Crystal; Symmetry; Functional; Result
Ba3LaAu4 intermetallic; P4/mmm, tetragonal; HSE; density of states within about 0.4 eV of the Fermi level 0.662 states/eV per atom
VNiSi; Pnma; PBEsol+SOC; calculated band gap 0.0 eV
LiCaGaF6; P312; optB88-vdW; mean electron mass 0.65 m_e
VPd3Cu2 intermetallic; P4/mmm, tetragonal; GGA-PBEsol; lowest optical phonon at the zone centre (negative if imaginary) 88.17 cm⁻¹